| formula | space group | case | functional | result |
|---|---|---|---|---|
| Mo1 S2 Se2 W1 | Cm, #8 | - | PBE+D3(BJ) | cell volume per atom 18.5 Å³ per atom |
| TaVS5 | Pm | - | DFT (PBEsol) | cell volume per atom 20.0 Å³ per atom |
| shandite (Ni3Pb2S2) | - | (0001) in-plane biaxial strain of +3% | DFT (PBEsol) | avg. in-plane stress (+ = tension) 3.058 GPa |
| Cd1 Mn1 O4 Zn1 | P4_122, #91 | - | PBE+U | formation energy per atom -1.70 eV per atom |